DFT results

With PBE, we obtain for Nb₄Ta₂HfN₇ in Cm, no. 8 a cell parameter a of 10.37 angstrom, a b lattice parameter of 3.104 angstrom, a c of 9.585 angstrom, a calculated density of 10.93 g cm⁻³, a mean nearest-neighbour distance of 2.184 angstrom and an angle β between the conventional lattice vectors a and c of 95.70 °.
With PBEsol, we obtain for SnPbSeTe in P4/mmm, no. 123 (-3% biaxial strain parallel to (001)) a volume of 28 Å³ per atom.